Calculated properties

Compound  Symmetry  Case  Functional  Result
hexagonal Ca3BN3  #176  at 300 kelvin  r2SCAN  κ_L along a 7.5 W/(m·K); LTC along the b-axis 7.5 W/(m·K); κ_L,c 10 W/(m·K)
tetragonal Ti3Pt4Bi2Sb2  #121  at 600 kelvin  r2SCAN  lattice thermal conductivity 4.6 W/(m·K); lattice contribution to thermal conductivity in the isotopically pure limit 4.6 W/(m·K); κ_ph with boundary scattering for 100 nm grains 2.6 W/(m·K); thermal diffusivity due to phonons 2.5 mm²/s; volumetric heat capacity at constant volume 1.85 MJ/(m³ K); heat-capacity-weighted anharmonic linewidth (% of frequency) 1.1
beta-lithium orthovanadate  -  at 300 kelvin  r2SCAN  κ_L along a 17 W/(m·K); LTC along the b-axis 13 W/(m·K); κ_L,c 19 W/(m·K)
rhombohedral Sr3ZnPdO6  #167  at 300 kelvin  r2SCAN  lattice thermal conductivity 2.5 W/(m·K); lattice contribution to thermal conductivity in the isotopically pure limit 2.5 W/(m·K); κ_ph with boundary scattering for 100 nm grains 2.1 W/(m·K); thermal diffusivity due to phonons 0.98 mm²/s; volumetric heat capacity at constant volume 2.56 MJ/(m³ K); heat-capacity-weighted anharmonic linewidth (% of frequency) 4.5
tetragonal CaZrV2O8  #119  at 600 kelvin  r2SCAN  lattice thermal conductivity 3.1 W/(m·K); lattice contribution to thermal conductivity in the isotopically pure limit 3.1 W/(m·K); κ_ph with boundary scattering for 100 nm grains 2.9 W/(m·K); thermal diffusivity due to phonons 1.0 mm²/s; volumetric heat capacity at constant volume 2.98 MJ/(m³ K); heat-capacity-weighted anharmonic linewidth (% of frequency) 5.8
trigonal BaCa2As2  #164  at 300 kelvin  r²SCAN+rVV10  κ_L along a 3.7 W/(m·K); LTC along the b-axis 3.7 W/(m·K); κ_L,c 3.0 W/(m·K)
cubic HfRuIrAl  #216  at 300 kelvin  r2SCAN  lattice thermal conductivity 20 W/(m·K); lattice contribution to thermal conductivity in the isotopically pure limit 20 W/(m·K); κ_ph with boundary scattering for 100 nm grains 10 W/(m·K); thermal diffusivity due to phonons 7.9 mm²/s; volumetric heat capacity at constant volume 2.51 MJ/(m³ K); heat-capacity-weighted anharmonic linewidth (% of frequency) 0.39
rhombohedral ScI3 (scandium iodide)  #148  at 600 kelvin  r²SCAN+rVV10  κ_L along a 0.81 W/(m·K); LTC along the b-axis 0.81 W/(m·K); κ_L,c 0.27 W/(m·K)
monoclinic Cu2ZnF8  #14  at 300 kelvin  r2SCAN  κ_L along a 2.2 W/(m·K); LTC along the b-axis 1.1 W/(m·K); κ_L,c 2.1 W/(m·K)
GeSiO4  P3121  at 600 K  r2SCAN  κ_L along a 2.1 W/(m·K); LTC along the b-axis 2.1 W/(m·K); κ_L,c 4.3 W/(m·K)
rhombohedral ZnAlAsSe  #160  at 300 kelvin  r2SCAN  lattice thermal conductivity 18 W/(m·K); lattice contribution to thermal conductivity in the isotopically pure limit 19 W/(m·K); κ_ph with boundary scattering for 100 nm grains 8.8 W/(m·K); thermal diffusivity due to phonons 11 mm²/s; volumetric heat capacity at constant volume 1.66 MJ/(m³ K); heat-capacity-weighted anharmonic linewidth (% of frequency) 0.68
rhombohedral SrZnCr2O8  #148  at 300 kelvin  r2SCAN  κ_L along a 1.4 W/(m·K); LTC along the b-axis 1.4 W/(m·K); κ_L,c 1.1 W/(m·K)
tetragonal double perovskite barium holmium tantalate  -  at 300 kelvin  r2SCAN  κ_L along a 2.3 W/(m·K); LTC along the b-axis 2.3 W/(m·K); κ_L,c 2.4 W/(m·K)
monoclinic Ge2P2S6  #7  at 300 kelvin  r²SCAN+rVV10  κ_L along a 1.6 W/(m·K); LTC along the b-axis 0.84 W/(m·K); κ_L,c 1.5 W/(m·K)
orthorhombic Sc2TeS2  #71  at 600 kelvin  r²SCAN+rVV10  lattice thermal conductivity 2.9 W/(m·K); lattice contribution to thermal conductivity in the isotopically pure limit 2.9 W/(m·K); κ_ph with boundary scattering for 100 nm grains 2.2 W/(m·K); thermal diffusivity due to phonons 1.8 mm²/s; volumetric heat capacity at constant volume 1.63 MJ/(m³ K); heat-capacity-weighted anharmonic linewidth (% of frequency) 7.6
orthorhombic NaYSiO4 (sodium yttrium orthosilicate)  #62  at 300 kelvin  r2SCAN  lattice thermal conductivity 5.5 W/(m·K); lattice contribution to thermal conductivity in the isotopically pure limit 5.5 W/(m·K); κ_ph with boundary scattering for 100 nm grains 3.9 W/(m·K); thermal diffusivity due to phonons 2.4 mm²/s; volumetric heat capacity at constant volume 2.28 MJ/(m³ K); heat-capacity-weighted anharmonic linewidth (% of frequency) 1.6
Ba2ZrSe2S2  I4/mmm  at 300 K  r²SCAN+rVV10  κ_L along a 2.7 W/(m·K); LTC along the b-axis 2.7 W/(m·K); κ_L,c 1.3 W/(m·K)
monoclinic TaOI2  #12  at 600 kelvin  r²SCAN+rVV10  lattice thermal conductivity 5.8 W/(m·K); lattice contribution to thermal conductivity in the isotopically pure limit 5.8 W/(m·K); κ_ph with boundary scattering for 100 nm grains 4.6 W/(m·K); thermal diffusivity due to phonons 3.8 mm²/s; volumetric heat capacity at constant volume 1.50 MJ/(m³ K); heat-capacity-weighted anharmonic linewidth (% of frequency) 2.8
monoclinic ZnSiAsP  #9  at 300 kelvin  r2SCAN  lattice thermal conductivity 22 W/(m·K); lattice contribution to thermal conductivity in the isotopically pure limit 23 W/(m·K); κ_ph with boundary scattering for 100 nm grains 6.8 W/(m·K); thermal diffusivity due to phonons 13 mm²/s; volumetric heat capacity at constant volume 1.79 MJ/(m³ K); heat-capacity-weighted anharmonic linewidth (% of frequency) 0.70
Rb3K5H8  R-3m  at 300 K  r2SCAN  lattice thermal conductivity 2.1 W/(m·K); lattice contribution to thermal conductivity in the isotopically pure limit 2.1 W/(m·K); κ_ph with boundary scattering for 100 nm grains 1.6 W/(m·K); thermal diffusivity due to phonons 1.6 mm²/s; volumetric heat capacity at constant volume 1.30 MJ/(m³ K); heat-capacity-weighted anharmonic linewidth (% of frequency) 7.3
monoclinic CsSi(P2O7)F  #4  at 600 kelvin  r2SCAN  κ_L along a 2.3 W/(m·K); LTC along the b-axis 1.1 W/(m·K); κ_L,c 0.55 W/(m·K)
orthorhombic LuCuO3  #62  at 600 kelvin  r2SCAN  κ_L along a 2.5 W/(m·K); LTC along the b-axis 5.3 W/(m·K); κ_L,c 3.2 W/(m·K)
NaGaO2  Pna21  at 600 K  r2SCAN  lattice thermal conductivity 4.5 W/(m·K); lattice contribution to thermal conductivity in the isotopically pure limit 4.5 W/(m·K); κ_ph with boundary scattering for 100 nm grains 3.5 W/(m·K); thermal diffusivity due to phonons 1.5 mm²/s; volumetric heat capacity at constant volume 2.94 MJ/(m³ K); heat-capacity-weighted anharmonic linewidth (% of frequency) 4.2
orthorhombic Li3BS3 (lithium orthothioborate)  #62  at 300 kelvin  r2SCAN  κ_L along a 3.3 W/(m·K); LTC along the b-axis 2.6 W/(m·K); κ_L,c 3.0 W/(m·K)